First-principles data

## Au (space group Fm-3m), +1.5% biaxial strain in (111), no Poisson relaxation
AM05 results
reflectance at 589 nm: 53.10 %
refractive index at 589 nm: 1.369
extinction coefficient at 589 nm: 2.463
refractive index at 193 nm: 1.848
extinction coefficient at 193 nm: 1.542
observed: unstrained Au (Fm-3m): refractive index 0.2 (at 600 nm, interference layer reflectometry)

## RhAgCu6 (space group Pmm2)
r2SCAN meta-GGA results
formation energy: 0.09 eV per atom

## Ca2TiSnPN3 (space group Pm), +2.4% biaxial strain in (001), no Poisson relaxation
DFT (PBEsol) results
energy relative to the unstrained cell: 12.55 meV/atom
mean in-plane stress, positive in tension: 5.578 GPa

## NaGaCr2O8 (space group C2/m), biaxially strained by +3.6% in the (100) plane
HSE06 hybrid DFT results
theoretical band gap: 3.65 eV